DFT results

The initial uptake of bis(ethylcyclopentadienyl)ruthenium with no inhibitor on uncovered Ru(10-10) compared with a SiOCH surrogate, methylated amorphous SiO2 carrying 2.8 Si-bound CH3 and 1.4 OH per nm² (gas-phase precursor at a pressure of 10 Pa) was studied in transition-state theory on rev-vdW-DF2//r2SCAN+rVV10 (no better than guessing on published processes) (remark: this method missed its lab check on sticking probabilities; first steps on ideal surfaces, not a film's selectivity; one patch of a glass that a learned potential made; the slab may have a lower form; this approach missed its lab check on selectivity; uptake on Ru(10-10) may be too high; uptake on SiOCH may be too high), where its log10 of the uptake rate ratio of Ru(10-10) to SiOCH at 250 °C equals 17.8 and its log10 of the uptake rate ratio of Ru(10-10) to SiOCH at 350 °C equals 15.0.